First-principles data

film of hexagonal Y5Si3(0001) on orthorhombic GeS(100) by r²SCAN+rVV10 with HSE06 band edges (remark: this method failed a lab check: a barrier's change between two metals on one substrate) -> E_c − E_F at the interface 0.96 eV, E_F − E_v at the interface 0.73 eV
K/AlP(110) metal-semiconductor junction by r²SCAN with HSE06 band edges (remark: this method failed a lab check: a barrier's change between two contacts on one III–V crystal; this method failed a lab check: a barrier's change between two nitrides or other such compounds on Si or Ge) -> E_c − E_F at the interface 0.41 eV, E_F − E_v at the interface 1.85 eV
Ag(001) on Li2SiO3(100) (lithium metasilicate structure) by r²SCAN+rVV10 with HSE06 band edges -> E_c − E_F at the interface 3.56 eV
film of tetragonal TaTe4(100) on cubic BaZrO3(100) by r²SCAN+rVV10 with HSE06 band edges (remark: this method failed a lab check: a barrier's change between two metals on one substrate) -> E_c − E_F at the interface 3.02 eV, E_F − E_v at the interface 1.66 eV
film of tetragonal TiSb2(112) on trigonal CaZn2P2(0001) by r²SCAN+rVV10 with HSE06 band edges (remark: this method failed a lab check: a barrier's change between two metals on one substrate) -> E_c − E_F at the interface 0.87 eV, E_F − E_v at the interface 0.62 eV
film of cubic YMg(100) on rhombohedral LaCuO2(01-12) by r²SCAN+rVV10 with HSE06 band edges (remark: this method failed a lab check: a barrier's change between two metals on one substrate) -> E_c − E_F at the interface 0.56 eV, E_F − E_v at the interface 3.25 eV
film of rhombohedral PtCoO2(0001) on orthorhombic ScAlO3(100) by r²SCAN+rVV10 with HSE06 band edges (remark: this method failed a lab check: a barrier's change between two metals on one substrate) -> E_c − E_F at the interface 3.31 eV, E_F − E_v at the interface 3.23 eV
Cmcm ScSi(010) on Fddd Sc2Te3(001) by r²SCAN+rVV10 with HSE06 band edges (remark: this method failed a lab check: a barrier's change between two metals on one substrate) -> E_c − E_F at the interface 0.11 eV, E_F − E_v at the interface 0.22 eV
I4/mmm VNi3(101) on R-3m AgScO2(0001) by r²SCAN+rVV10 with HSE06 band edges (remark: this method failed a lab check: a barrier's change between two metals on one substrate) -> E_c − E_F at the interface 0.23 eV, E_F − E_v at the interface 3.29 eV
RhSi/CdTe(110) metal-semiconductor junction by r²SCAN with HSE06 band edges (remark: this method failed a lab check: a barrier's change between two contacts on one III–V crystal; this method failed a lab check: a barrier's change between two nitrides or other such compounds on Si or Ge) -> E_c − E_F at the interface 0.15 eV, E_F − E_v at the interface 1.09 eV
BeCu/6H-SiC(0001) metal-semiconductor junction by r²SCAN with HSE06 band edges (remark: this method failed its lab check) -> E_c − E_F at the interface 1.12 eV, E_F − E_v at the interface 1.78 eV
TiN/H-terminated diamond(100) metal-semiconductor junction by r²SCAN with HSE06 band edges (remark: this method failed its lab check) -> E_c − E_F at the interface 4.33 eV, E_F − E_v at the interface 0.96 eV